Computed values

When MoCdF6 (space group R-3) (-0.8% biaxial strain parallel to (0001)) is calculated with PBEsol0, the calculated band gap is 2.95 eV.
We ran MS1 on Zn2IrSc3 (space group P4/mmm) and found that its calculated band gap is 0.00 eV.